Simulation summary

Task: estimate the ωB97M-V/SMD//B3LYP-D4 result for neutral Si–Ge bond hydrolysis in SiH₂(OH)–GeH₃ (SiGe cluster model) in water (3 further explicit waters, in pure water, associative path) (remark: this method missed its lab check; ωB97M-V's barriers for Ge and SiGe are far above those from measured etch rates).
Answer: gas-phase electronic energy term in the Gibbs free energy barrier ΔG‡ at 25 °C 52.2 kJ mol⁻¹, continuum solvation component of the Gibbs free energy barrier at 25 °C -12.5 kJ mol⁻¹, ΔZPE term of the free-energy barrier ΔG‡ at 25 °C 9.4 kJ mol⁻¹, thermal enthalpy term in the activation free energy at 25 °C -3.1 kJ mol⁻¹ and −TΔS‡ at 25 °C 48.0 kJ mol⁻¹

Task: estimate the ωB97M-V/SMD//B3LYP-D4 result for the aqueous cleavage of the Si-N bond of Si(SiH3)(NH2)2-NHSiH3 (a cluster model of silicon-rich nitride) by water (helped by H3PO4) (3 further explicit waters, etchant at 1 mol/L, associative path) (remark: this method missed its lab check; probably overstates the barrier, as another protonated group would leave first; ωB97M-V's Si-N barriers are far below those from measured etch rates).
Answer: gas-phase electronic energy term in the Gibbs free energy barrier ΔG‡ at 25 °C 136.0 kJ mol⁻¹, continuum solvation component of the Gibbs free energy barrier at 25 °C -65.1 kJ mol⁻¹, ΔZPE term of the free-energy barrier ΔG‡ at 25 °C -10.8 kJ mol⁻¹, thermal enthalpy term in the activation free energy at 25 °C -3.2 kJ mol⁻¹ and −TΔS‡ at 25 °C 5.2 kJ mol⁻¹

Task: estimate the ωB97M-V/SMD//B3LYP-D4 result for the aqueous oxidation of the Ge-Si bond of Ge(SiH3)(OH)2-SiH3 (a cluster model of SiGe) by HO2⁻ (6 further explicit waters, etchant at 1 mol/L, multistep oxidation) (remark: this method missed its lab check; ωB97M-V's barriers for Ge and SiGe are far above those from measured etch rates).
Answer: gas-phase electronic energy term in the Gibbs free energy barrier ΔG‡ at 25 °C -147.8 kJ mol⁻¹, continuum solvation component of the Gibbs free energy barrier at 25 °C 98.2 kJ mol⁻¹, ΔZPE term of the free-energy barrier ΔG‡ at 25 °C 12.7 kJ mol⁻¹, thermal enthalpy term in the activation free energy at 25 °C -2.4 kJ mol⁻¹ and −TΔS‡ at 25 °C 59.4 kJ mol⁻¹

Task: estimate the ωB97M-V/SMD//B3LYP-D4 result for the reaction in water of the OH⁻ anion with the silicon nitride model compound Si(NH₂)₂F-NHSiH₃ to break the Si–N bond (2 further explicit waters, etchant at 1 mol/L, associative path) (remark: this method missed its lab check; ωB97M-V's Si-N barriers are far below those from measured etch rates).
Answer: gas-phase electronic energy term in the Gibbs free energy barrier ΔG‡ at 25 °C -75.0 kJ mol⁻¹, continuum solvation component of the Gibbs free energy barrier at 25 °C 59.5 kJ mol⁻¹, ΔZPE term of the free-energy barrier ΔG‡ at 25 °C 12.1 kJ mol⁻¹, thermal enthalpy term in the activation free energy at 25 °C -2.9 kJ mol⁻¹ and −TΔS‡ at 25 °C 55.6 kJ mol⁻¹

Task: estimate the ωB97M-V/SMD//B3LYP-D4 result for the Si-N bond-breaking reaction in wet etching of silicon nitride by aqueous F⁻ (cluster model SiF₃-N(SiH₃)₂) (3 further explicit waters, etchant at 1 mol/L, associative path) (remark: this method missed its lab check; ωB97M-V's Si-N barriers are far below those from measured etch rates).
Answer: gas-phase electronic energy term in the Gibbs free energy barrier ΔG‡ at 25 °C 146.1 kJ mol⁻¹, continuum solvation component of the Gibbs free energy barrier at 25 °C -86.2 kJ mol⁻¹, ΔZPE term of the free-energy barrier ΔG‡ at 25 °C -9.3 kJ mol⁻¹, thermal enthalpy term in the activation free energy at 25 °C -8.9 kJ mol⁻¹ and −TΔS‡ at 25 °C 19.3 kJ mol⁻¹

Task: estimate the ωB97M-V/SMD//B3LYP-D4 result for the aqueous-phase scission of the Si-O linkage by HF with H₃O⁺ in the Si(CH₃)₃-OSiH₃ cluster representing a low-κ organosilicate dielectric (3 further explicit waters, etchant at 1 mol/L, its parts already together, direct path with no adduct) (remark: this method missed its lab check).
Answer: gas-phase electronic energy term in the Gibbs free energy barrier ΔG‡ at 25 °C -26.2 kJ mol⁻¹, continuum solvation component of the Gibbs free energy barrier at 25 °C 47.3 kJ mol⁻¹, ΔZPE term of the free-energy barrier ΔG‡ at 25 °C 5.6 kJ mol⁻¹, thermal enthalpy term in the activation free energy at 25 °C 1.7 kJ mol⁻¹ and −TΔS‡ at 25 °C 51.0 kJ mol⁻¹

Q: What does ωB97M-V/SMD//B3LYP-D4 give for the aqueous-phase Ge-Ge bond-breaking reaction of HF with Ge(SiH₃)₂(OH)-GeH₃ (a model compound for SiGe) (3 further explicit waters, etchant at 1 mol/L, direct path with no adduct) (remark: this method missed its lab check; ωB97M-V's barriers for Ge and SiGe are far above those from measured etch rates)?
A: The gas-phase electronic energy term in the Gibbs free energy barrier ΔG‡ at 25 °C is 136.2 kJ mol⁻¹, the continuum solvation component of the Gibbs free energy barrier at 25 °C is -47.4 kJ mol⁻¹, the ΔZPE term of the free-energy barrier ΔG‡ at 25 °C is -2.5 kJ mol⁻¹, the thermal enthalpy term in the activation free energy at 25 °C is 0.3 kJ mol⁻¹ and the −TΔS‡ at 25 °C is 51.7 kJ mol⁻¹.

Task: estimate the ωB97M-V/SMD//B3LYP-D4 result for the aqueous cleavage of the Si-Si bond of SiH3-SiH3 (a cluster model of silicon) by F⁻ (3 further explicit waters, etchant at 1 mol/L, associative path) (remark: this method missed its lab check).
Answer: gas-phase electronic energy term in the Gibbs free energy barrier ΔG‡ at 25 °C -17.8 kJ mol⁻¹, continuum solvation component of the Gibbs free energy barrier at 25 °C 53.2 kJ mol⁻¹, ΔZPE term of the free-energy barrier ΔG‡ at 25 °C -1.0 kJ mol⁻¹, thermal enthalpy term in the activation free energy at 25 °C -2.1 kJ mol⁻¹ and −TΔS‡ at 25 °C 53.7 kJ mol⁻¹

Task: estimate the ωB97M-V/SMD//B3LYP-D4 result for the zirconium silicate model compound Si(OH)₃-OZr(OH)₃ undergoing Si–O cleavage by HF in aqueous medium (3 further explicit waters, etchant at 1 mol/L, associative path) (remark: this method missed its lab check; the metal has fewer neighbors than in many solids, so may react far more easily than its film; the metal may hold too few waters; forms with a further bridge, which can be much lower, were left out).
Answer: gas-phase electronic energy term in the Gibbs free energy barrier ΔG‡ at 25 °C 26.7 kJ mol⁻¹, continuum solvation component of the Gibbs free energy barrier at 25 °C 30.6 kJ mol⁻¹, ΔZPE term of the free-energy barrier ΔG‡ at 25 °C 2.2 kJ mol⁻¹, thermal enthalpy term in the activation free energy at 25 °C -4.0 kJ mol⁻¹ and −TΔS‡ at 25 °C 9.3 kJ mol⁻¹

Task: estimate the ωB97M-V/SMD//B3LYP-D4 result for Si–O bond scission in Si(OH)₂F-OSiH₃, a molecular model of SiO₂, via acidic hydrolysis with H₃O⁺ in water (6 further explicit waters, etchant at 1 mol/L, associative path) (remark: this method missed its lab check; probably too high, as the hydronium must stay beside the bond).
Answer: gas-phase electronic energy term in the Gibbs free energy barrier ΔG‡ at 25 °C 27.8 kJ mol⁻¹, continuum solvation component of the Gibbs free energy barrier at 25 °C -46.1 kJ mol⁻¹, ΔZPE term of the free-energy barrier ΔG‡ at 25 °C 19.6 kJ mol⁻¹, thermal enthalpy term in the activation free energy at 25 °C -6.9 kJ mol⁻¹ and −TΔS‡ at 25 °C 69.8 kJ mol⁻¹

Task: estimate the ωB97M-V/SMD//B3LYP-D4 result for the aqueous oxidation of the Si-Si bond of SiH2(SiH3)-SiH3 (a cluster model of silicon) by H2SO5 (3 further explicit waters, etchant at 1 mol/L, its parts already together, one-step oxidation) (remark: this method missed its lab check).
Answer: gas-phase electronic energy term in the Gibbs free energy barrier ΔG‡ at 25 °C 131.8 kJ mol⁻¹, continuum solvation component of the Gibbs free energy barrier at 25 °C -45.3 kJ mol⁻¹, ΔZPE term of the free-energy barrier ΔG‡ at 25 °C 0.6 kJ mol⁻¹, thermal enthalpy term in the activation free energy at 25 °C 2.8 kJ mol⁻¹ and −TΔS‡ at 25 °C 45.2 kJ mol⁻¹

Task: estimate the ωB97M-V/SMD//B3LYP-D4 result for the GeH₂(SiH₃)-SiH₃ + H₂O₂ reaction in water (Ge–Si bond oxidation, cluster model of SiGe) (3 further explicit waters, etchant at 1 mol/L, multistep oxidation) (remark: this method missed its lab check; ωB97M-V's barriers for Ge and SiGe are far above those from measured etch rates).
Answer: gas-phase electronic energy term in the Gibbs free energy barrier ΔG‡ at 25 °C 67.7 kJ mol⁻¹, continuum solvation component of the Gibbs free energy barrier at 25 °C 12.4 kJ mol⁻¹, ΔZPE term of the free-energy barrier ΔG‡ at 25 °C -2.1 kJ mol⁻¹, thermal enthalpy term in the activation free energy at 25 °C -2.9 kJ mol⁻¹ and −TΔS‡ at 25 °C 56.6 kJ mol⁻¹